compound & system & method & remark & solute segregation energy, referenced to a substitutional site in bulk Mo (negative values favour segregation) [eV] \\
\hline
Zn solute at the Σ11 (332)/[1-10] symmetrical tilt grain boundary of bcc Mo & Mo substitutional site, 1.9 Å off the boundary plane, 1 solute/0.93 nm² & DFT (r2SCAN) & this method missed its lab check & -0.42 \\